Computed values

Formula; Symmetry; System; Functional; ρλ along the c-axis [10⁻¹⁶ Ω m²]
BaAu2BAs; I4mm; on the lattice of BaIr2BAs; DFT (PBEsol); 19.07